crystal & symmetry & case & functional & remark & result \\
\hline
ordered ZrPtSn0.25Ge0.25Si0.5 & #6 & +2.4% uniaxial strain along [001] & hybrid DFT (HSE06) & - & first-shell Ge bond distance (max.) 2.765 Å; mean transverse strain ε_trans -0.684 % \\
Ti2MoGe2Si4 & C222 & -1.5% biaxial strain in the (100) plane & DFT (r2SCAN) & - & first-shell Ge bond distance (max.) 2.752 Å; strain component in the direction normal to (100) 0.540 % \\
SrAuGe2 & Cmcm & - & DFT (r2SCAN) & - & first-shell Ge bond distance (max.) 2.683 Å \\
ZrCo5NiGe6 & #35 & - & DFT (r2SCAN) & - & first-shell Ge bond distance (max.) 2.641 Å \\
SnGe2SeTe2 & #8 & +1.5% uniaxial strain along [010] & DFT (r2SCAN) & doubtful & first-shell Ge bond distance (max.) 3.560 Å \\
HfNiGe2 & Pmn21 & -3% biaxial strain in the (100) plane & DFT (r2SCAN) & - & first-shell Ge bond distance (max.) 3.062 Å; strain component in the direction normal to (100) 2.240 % \\
ordered Sc3Sn0.5Ge0.5S2 & #12 & +2% uniaxial strain along [010] & DFT (r2SCAN) & - & first-shell Ge bond distance (max.) 2.748 Å; mean transverse strain ε_trans -0.606 % \\
ordered Sn0.5Ge0.5Si2C2 & #8 & -1.2% biaxial strain in the (010) plane & DFT (r2SCAN) & - & first-shell Ge bond distance (max.) 2.292 Å; strain component in the direction normal to (010) 0.979 % \\